## pristine GaN(10-10), surface Ga atom (bonded to 3 N, and to O of the adsorbate; level with the adsorbate-free surface's top heavy atom) beside the adsorbed product of the step MoO2Cl2 → MoO2Cl* + Cl*, surface coverage 1.01 nm⁻²
r²SCAN ΔSCF on r²SCAN+rVV10 geometries results
remark: its lab check passed, but had no case like this; its calibration, in a metal, may not carry over; the product may have lower forms
Ga 2p3/2 core-level binding energy (CLBE, from the surface's pre-adsorption vacuum level, aligned to one measured peak): 1121.72 eV

## Sn on the Cu site at the (101)[010] symmetric tilt grain boundary of θ-CuAl2, 1.08 solutes per nm² of boundary
DFT (r2SCAN) results
remark: not checked against measurements; a lower structure of the clean boundary exists
minimum E_seg with respect to an equivalent bulk CuAl2 site (negative if bound): -0.45 eV

## Fe (space group Im-3m), interstitial H, ferromagnetic, most stable site, H next to 4 Fe
RPBE results
remark: rough, from a coarse k-mesh
V_rel: 4.1 Å^3

## polar orthorhombic (Pca21) HfO2 with Ce on 6.25% of the cation sites, (001) film at +2% biaxial strain, one quasi-random Hf30Ce2O64 cell, single domain, axis 1 the long one and 3 along the polarization as counted from fluorite
DFT (r2SCAN) results
remark: not checked against measurements
stress-form piezoelectric constant (e33): -2.14 C/m2
stress-form piezoelectric constant (e31): -3.53 C/m2
stress-form piezoelectric constant (e32): -1.97 C/m2
stress-form piezoelectric constant (e15): -0.66 C/m2
stress-form piezoelectric constant (e24): 0.37 C/m2

## (0001)-oriented α-Al2O3 with a hydroxylated surface (15.3 bridging OH sites/nm²), ordered monolayer of the silanetriol C4H12O3Si (O-H* + R-Si(OH)3 → O-Si(OH)2R* + H2O, R = butyl)
BEEF-vdW on rev-vdW-DF2 geometries results
remark: this kind of calculation missed its lab check; the silanes aren't cross-linked
surface density that minimises the energy per molecule, of the two values 3.41 and 5.11: 3.41 molecules/nm²

## zincblende boron arsenide, phosphorus-on-boron substitution (PB)
r²SCAN with HSE06 band edges results
remark: unreliable, as a larger cell changes the relaxation energy greatly
average phonon energy for electron capture in charge state +2: 41 meV

## one Y atom on a free-standing 1H-WS2 monolayer with an S tetravacancy, two adjacent sites vacant in both the top and bottom faces
HSE06+rVV10 on r²SCAN+rVV10 geometries results
remark: not checked against measurements; a trap on the path costs more to leave
permeation barrier across the sheet, referenced to the landing site: 3.54 eV

## unmodified HfO2(-111) in the monoclinic phase, ordered monolayer of the sulfonic acid C12H26O3S (R-SO3H → RSO3* + H*, R = dodecyl, H* on a surface anion), surface density 2.29 molecules per nm², 1 in each cell
BEEF-vdW on rev-vdW-DF2 geometries results
remark: this kind of calculation missed its lab check; such changes were mostly too negative
vacuum level shift ΔE_vac on coating, excluding band bending: -1.23 eV

## the gas-phase ion-pair formation e⁻ + PtBr(CO) → PtBr⁻ + CO⁺ + e⁻
PBE0-D3(BJ)//ωB97X-D3(BJ) results
remark: not checked against measurements; includes a large, rough spin-orbit shift
thermochemical threshold at 0 K: 14.58 eV

## gaseous Sn(iPr)(NMe2)3⁺, doublet, cation of: tris(dimethylamido)(isopropyl)tin
ωB97X-D3(BJ) results
zero-point vibrational energy (ZPVE): 9.251 eV

## niobium disilicide (NbSi2) (space group P6_222), vacant niobium site (VNb)
DFT-PBEsol results
remark: the same calculation in r2SCAN missed its lab check on diffusion in compounds; a lower path may exist
basal-plane migration energy: 4.79 eV
sum of defect formation energy and basal-plane migration barrier, stoichiometric crystal at 300 °C: 7.29 eV
migration energy E_m (∥ c): 4.79 eV
activation energy for diffusion along c (formation + migration), stoichiometric crystal at 300 °C: 7.29 eV

## amorphous indium gallium zinc oxide with an atomic ratio of In:Ga:Zn = 1:1:2, Ga atom (neighbours O at 1.77, 1.83, 1.86 and 2.06 Å; nearest metal Ga at 2.74 Å; 3.21 Å from the defect) at an O vacancy (charge +2; the missing O was bonded to 2 Ga and 1 Zn; nearest metals Zn at 1.9 Å, Ga at 2.2 Å, Zn at 2.5 Å, Zn at 2.6 Å and Ga at 2.9 Å)
r²SCAN ΔSCF results
remark: not checked against measurements; a learned potential made the glass; includes a lasting rearrangement of the glass; without the cell's charged background, about 0.2 eV higher per unit of positive charge
gallium 2p core-level binding energy minus its mean value in the film without defects: 0.26 eV

## gas-phase dissociation Zn(OiPr) → Zn + OiPr
CCSD(T)//ωB97X-D3(BJ) results
remark: not checked against measurements
BDE at 0 K: 1.44 eV

## the reactant complex of the gas-phase ligand exchange Rh(CH2CHCH2)3 + AlI3 → Rh(CH2CHCH2)2I + Al(CH2CHCH2)I2, singlet
ωB97X-D3(BJ) results
d(Al–C) for the bond formed by the reaction: 2.06 Å
Al-C MBO (bond formed on reaction): 0.74

## 2H-molybdenum disulphide, nitrogen-on-sulfur substitution (NS), 2H polytype, at the measured lattice, charge 0, C3v symmetry, local vibrational mode: the highest of 3
hybrid DFT (HSE06) results
harmonic vibrational frequency: 613 cm-1

## β-silicon carbide, interstitial titanium (Ti_i), charge state +4
hybrid DFT (HSE06) results
remark: from a small supercell, whose images affect the defect strongly
direction-independent on-site spring constant k of titanium: 45.4 eV/Å²

## V_O defect in amorphous In-Ga-Zn oxide, In/Ga/Zn = 1/2/1, mean over sites, E_F = E_CBM, vs. ½O2
DD-PBE0 results
remark: a learned potential made the glass; not checked against measurements
formation energy in charge state +2: 4.92 eV
formation energy in charge state 0: 3.67 eV

## amorphous Ta2O5 with 4.7 OH/nm², reaction O-H* + HfCp2Me2 → O-Hf(C5H5)2Me* + CH4 (HfCp2Me2 = bis(cyclopentadienyl)dimethylhafnium), supercell area 1.27 nm², p_gas = 10 Pa
transition-state theory on rev-vdW-DF2//r²SCAN+rVV10 results
remark: not checked against measurements; one patch of a glass that a learned potential made; the slab has a lower form
Arrhenius desorption energy E_des of the gaseous product, T = 250 °C: 0.10 eV
log10 of the desorption rate constant of the gaseous product in s⁻¹ at 250 °C: 12.2

## hexagonal niobium diboride, single-crystalline, (10-10) top surface, in-plane current with I ⟂ [-12-10], specularity parameter p = 0 at all surfaces
r²SCAN + a Boltzmann size-effect model results
remark: not checked against measurements; its bulk resistivity comes from a calculation that missed its lab check
electrical resistivity at T = 295 K for a square cross-section interconnect line with 5 nm width: 21.9 micro-ohm cm
electrical resistivity at T = 295 K for a square cross-section interconnect line with 10 nm width: 15.5 micro-ohm cm
electrical resistivity at T = 295 K for a square cross-section interconnect line with 20 nm width: 12.3 micro-ohm cm

## amorphous indium gallium zinc oxide with an atomic ratio of In:Ga:Zn = 5:1:3, interstitial H (charge 0; as H on metal; nearest metals Zn at 1.8 Å, In at 2.0 Å, In at 2.7 Å, Zn at 2.9 Å and Zn at 3.6 Å)
LAK on r²SCAN geometries results
remark: not checked against measurements; a learned potential made the glass; the structure isn't a minimum in HSE06; this form is never the stable one in HSE06
root-mean-square width of the entire electron spin resonance spectrum arising from indium, gallium and hydrogen hyperfine interactions: 16.1 mT
root-mean-square width of the entire electron spin resonance spectrum arising from indium, gallium and hydrogen hyperfine interactions (neglecting the nucleus that broadens it most): 10.0 mT
fractional spin participation ratio in a supercell of approximately 170 atoms: 0.048

## pristine p(2×2)-reconstructed Si(100) with buckled dimers, Cl atom (in Cl2Sn; bonded to Sn, and to Si of the surface; one of 2 alike) of reacted SnCl4 (split into Cl2Sn (on Si) and 2 × Cl (on Si)), surface coverage 0.85 nm⁻²
HSE06 ΔSCF on r²SCAN+rVV10 geometries results
remark: not checked against measurements; other products may be lower
Cl 2p3/2 XPS chemical shift referenced to the Cl atom bonded to Sn in the free SnCl4 molecule: -2.08 eV

## H-covered bixbyite In2O3(111) (6.8 H/nm², initially bare), A = 1.78 nm² per surface cell
HSE06//r²SCAN+rVV10 results
remark: a rebuilt layer, which a real surface needn't reach; electrons probably enter the slab's conduction band, so it's sensitive to the cell and method; its electronic state is in doubt
modification-induced vacuum level shift, measured against the potential deep inside the slab: -0.94 eV

## reactant complex of the gas-phase ligand exchange Ru(EtCp)(dmpd) + Al(CH3)3 → Ru(dmpd)(CH3) + Al(EtCp)(CH3)2, singlet; dmpd: 2,4-dimethylpentadienyl
ωB97M-V//ωB97X-D3(BJ) results
remark: not checked against measurements
enthalpy relative to the separated reactants at 298 K: -54.2 kJ mol⁻¹

## Al(CH3)2* → Al(CH3)* + CH3* on Al/Ni-terminated NiAl(110)
harmonic transition-state theory on r²SCAN+rVV10//rev-vdW-DF2 results
remark: the same calculation in rev-vdW-DF2 missed its lab check on barriers
200 °C forward rate constant, log10(k/s⁻¹): 7.8
300 °C forward rate constant, log10(k/s⁻¹): 8.5
400 °C forward rate constant, log10(k/s⁻¹): 8.9
log10 of the reverse reaction rate per site in s⁻¹ at unit coverages and 300 °C: 10.1